Computed values

Task: estimate the LC-ωPBE-D3(BJ)/SMD//B3LYP-D4 result for the oxidative attack of H₂SO₅ on the Si–Si bond of SiHF₂–SiH₃ (a cluster representing silicon) in water (3 further explicit waters, etchant at 1 mol/L, its parts already together, multistep oxidation) (remark: this method missed its lab check).
Answer: ΔG of the reactant complex vs. separated reactants (25 °C) 25.2 kJ/mol, ΔG(INT) vs. separated reactants (adduct, 25 °C) 45.4 kJ/mol, ΔG(TS2) vs. separated reactants (Si–O formation, Si–Si and O–O scission, H transfer, 25 °C) 83.5 kJ/mol and G(product complex) − G(separated reactants) at 25 °C -524.1 kJ/mol